Simulation summary

La,Ti-codoped polar orthorhombic (Pca2_1) Hf$_{0.5}$Zr$_{0.5}$O$_2$ with La on 6.25% and Ti on 3.12% of the cation sites and compensating vacancies on 1.56% of the O sites, stress-free, one Zr$_{15}$Hf$_{14}$La$_2$TiO$_{63}$ SQS, monodomain, 1 = long axis, 3 = polarization direction with fluorite as the nonpolar reference by r²SCAN (remark: not checked against measurements) -> piezoelectric tensor element e33 -1.57 C/m2, piezoelectric tensor element e31 -2.30 C/m2, piezoelectric tensor element e32 -1.86 C/m2, piezoelectric tensor element e15 -0.44 C/m2, piezoelectric tensor element e24 0.61 C/m2
orthorhombic Ru$_2$Si (Pnma), unsupported Ø 0.45 nm nanowire with [001] axial orientation, made, Ru$_6$Si$_3$ per period, 9 atoms in total by r²SCAN (remark: partly reconstructed from the ideal cut; magnetic here, unlike the bulk, perhaps spuriously; a lower magnetic state may have been missed) -> broadened density of states at the Fermi level (E$_F$ in the band gap) 0.105 states/(eV atom)
a-SiO$_2$ with a surface OH coverage of 4.1 per nm², reaction [C2H3O2]* + WF6 → F* + [C2H3O2]WF5 at a full inhibitor layer of acetic acid (bound by AcOH + OH* → C2H3O2* + H2O; 3.4 per nm²), less one molecule per cell,, 1.45 nm² periodic slab, gas held at 10 Pa by transition-state theory on rev-vdW-DF2//r2SCAN+rVV10 (remark: not checked against measurements; an unconfirmed saddle; one patch of a glass that a learned potential made; the slab has a lower form; with estimated vibrations) -> log10 of net reaction events per site per second at 250 °C, disregarding competing reactions -8.1, log10 of net reaction events per site per second at 400 °C, disregarding competing reactions -6.8, log10 of net reaction events per site per second at 550 °C, disregarding competing reactions -5.9
theta-Al2O3 (C2/m), F on O's site next to interstitial H, charge 0, at a 3-fold site of O, C1 symmetry, local vibrational mode: the highest of 3, mainly a stretch of Al-H by PBEsol at r2SCAN's lattice (remark: rough, as the stretch pulls hard on its neighbours) -> harmonic frequency 1921 1/cm